Simulation summary

Q: What does LAK on r2SCAN geometries give for the P6₃mc phase of InN with 1.39% of its nitrogen atoms replaced by oxygen (4.5×10²⁰ cm⁻³) (neutral dopants on a regular lattice, r2SCAN cell of the dopant-free crystal, SOC off) (remark: not checked against measurements)?
A: The impurity scattering potential for electrons (rms matrix element times cell volume) at q = 0.37 Å⁻¹ and 0.90 eV from the conduction band edge is 52 eV Å³.